Calculated properties

| crystal | symmetry | theory | crystal density [g/cc] | energy above the lowest-energy combination of other phases [meV per atom] | atomization energy per atom [eV per atom] | N(E_F) [per eV per atom] |
|---|---|---|---|---|---|---|
| La3Ir2PtGa3 | P-62m | r²SCAN | 10.56 | 37 | 5.38 | 0.68 |